DFT results

low-cristobalite SiO₂(101) (single-silanol coverage: 4.9 nm⁻²), band of the Si-O stretch of OH bonded to Si (mixed with the bend of OH bonded to Si; motion of the slab's own bonds; 3 modes per cell) at the reacting site before the step O-H* + SiMe2(NMe2)2 → O-SiMe2(NMe2)* + HNMe2, 1.6 nm² cell
functional: GGA-PBEsol
remark: such values missed their lab check in r2SCAN+rVV10
intensity-weighted centroid of the harmonic frequencies: 893 cm-1

diamond cubic Si, platinum–boron complex (Pt_Si–B_Si), charge 0, Cs but nearly C3v symmetry, local vibrational mode: the highest of 2, mainly a stretch of Si-B
functional: HSE06 at r2SCAN's lattice
harmonic wavenumber for a supercell of 64 lattice sites with single-k-point sampling: 656 cm-1